Calculated properties

Calculations on W2SSe3 [P-3m1] (P-3m1 order with 5% unlike pairs) with r2SCAN+rVV10 (remark: doubtful: it includes the strain energy of another functional's geometry) yield an energy relative to the P3m1 ordering of 0.832 meV per atom.

With LDA, we obtain for GaInP2 [Pmn21] (Pm order with 50% unlike pairs) (remark: doubtful: it includes the strain energy of another functional's geometry) an energy relative to the P3m1 ordering of -11.64 meV per atom.

Calculations on YScInN3 [P-3m1] (P-3m1 order with 0% unlike pairs) with PET-OMat-S (machine-learned potential) yield an energy relative to the P3m1 ordering of 1.229 meV per atom.

With GGA-PBE, we obtain for Mo2SSe3 [P-6m2] (remark: doubtful: it includes the strain energy of another functional's geometry) an energy relative to the P3m1 ordering of 2.584 meV per atom.

Calculations on SSeW [P-6m2] (P-6m2 order with 5% unlike pairs) with HSE (remark: doubtful: it includes the strain energy of another functional's geometry) yield an energy relative to the P3m1 ordering of 0.465 meV per atom.

With revPBE, we obtain for N3NbTaV [P-6m2] (P-6m2 order with 0% unlike pairs) (remark: doubtful: it includes the strain energy of another functional's geometry) an energy relative to the P3m1 ordering of 2.152 meV per atom.

With PW91, we obtain for C2NbTa [P-3m1] (remark: doubtful: it includes the strain energy of another functional's geometry) an energy relative to the P3m1 ordering of 2.043 meV per atom.

Calculations on MoSSe [P-6m2] (P-6m2 order with 5% unlike pairs) with GFN1-xTB (tight binding) (remark: doubtful: it relaxed to a cell whose proportions differ from the given one's by over 8%) yield an energy relative to the P3m1 ordering of 2.665 meV per atom.

With r2SCAN0, we obtain for Cd2SSe2TeZn2 [P3] (remark: doubtful: it includes the strain energy of another functional's geometry) an energy relative to the P3m1 ordering of -20.07 meV per atom.

Calculations on MoP3TaW [P-6m2] (P-6m2 order with 0% unlike pairs) with RPBE (remark: doubtful: it includes the strain energy of another functional's geometry) yield an energy relative to the P3m1 ordering of -10.89 meV per atom.

Calculations on C3NbTaTi [P-3m1] (P-3m1 order with 33% unlike pairs) with SCAN (remark: doubtful: it includes the strain energy of another functional's geometry) yield an energy relative to the P3m1 ordering of 0.617 meV per atom.

With r²SCAN, we obtain for Mo2SSeTe2 [P-6m2] (P-6m2 order with 0% unlike pairs) (remark: doubtful: it includes the strain energy of another functional's geometry) an energy relative to the P3m1 ordering of 2.513 meV per atom.

With GGA-PBEsol, we obtain for ScInN2 [R-3m] an energy relative to the P3m1 ordering of 11.86 meV per atom.

With GGA-PBE, we obtain for AlBP2 [P1] (P1 order) (remark: doubtful: it includes the strain energy of another functional's geometry) an energy relative to the P3m1 ordering of -41.97 meV per atom.

With PBE+D3(BJ), we obtain for S2Se4Sn3 [P-3m1] (P-3m1 order with 33% unlike pairs) an energy relative to the P3m1 ordering of 0.331 meV per atom.

With MS2, we obtain for CrN3NbTi [P-3m1] (P-3m1 order with 0% unlike pairs) (remark: doubtful: it includes the strain energy of another functional's geometry) an energy relative to the P3m1 ordering of 23.66 meV per atom.